Computed values

Calculations on a neutral titanium vacancy in TiPdZn2 [No. 216] (32 atoms/cell) with WC yield a density of states within about 0.4 eV of the Fermi level of 0.583 states/eV per atom.